## clean W(110), H2 adsorbed on a full inhibitor layer of 3-hexyne (bound by hexyne → C6H9* + ½ H2; 3.4 per nm²), simulation cell cross-section 1.48 nm²
r2SCAN+rVV10 results
nearest-neighbor distance from the molecule's H to surface W: 1.84 Å
relative lengthening of the adsorbate's most stretched H-H bond on adsorption: 19 %
total Bader charge of the adsorbed molecule: -0.15 e